DFT results

At the r2SCAN+U level, AuCoF₅ in C2/c shows a field gradient Vzz (Au) of -22.7 ×10²¹ V/m² and a field gradient's asymmetry (Au) of 0.19.